## YAuS2 in R-3m, #166
PET-OMat-S (machine-learned potential) results
orientation-averaged phonon thermal conductivity at 300 K: 4.044 W/(m·K)
300 K lattice thermal conductivity (LTC) transverse to the c axis: 3.541 W/(m·K)
lattice thermal conductivity parallel to c (300 K): 5.051 W/(m·K)
lattice thermal conductivity (κxx + κyy + κzz)/3 at 300 K with one isotope per element: 4.050 W/(m·K)

## ordered In0.6Al0.4N in I-4m2, #119
PBEsol results
calculated Eg (direct): 0.481 eV
experiment: In0.6Al0.4N (alloy, P63mc): optical gap = 2.3 eV (film, 298 K, apparent gap, high residual carrier concentration, optical transmittance)